With HSE12s, we obtain for Ti4AlN2S (P-6m2) a computed bandgap of 0.0 eV.

With HSE, we obtain for MgY3C (Pm-3m) (+2% uniaxial strain along [110]) a computed bandgap of 0.0 eV.

With HSE, we obtain for HfZrGe2O8 (I-4m2) a computed bandgap of 6.3 eV.

Calculations on Mg2Zn2STe3 (Pmm2) (on the lattice of Mg2Cd2STe3) with r²SCAN-L yield a computed bandgap of 1.3 eV.

With GGA-PBEsol, we obtain for SrCaS2O8 (P-3m1) a computed bandgap of 5.3 eV.

With DD-r²SCANH, we obtain for KTlInTaSe4 (I222) a computed bandgap of 2.8 eV.

With HSE, we obtain for ScAgGa (P-6m2) (-0.75% uniaxial strain along [1-100]) a computed bandgap of 0.0 eV.

Calculations on CaCoOS (Cmc21) (+1.5% shear strain between [010] and [100]) with HSE yield a computed bandgap of 3.2 eV.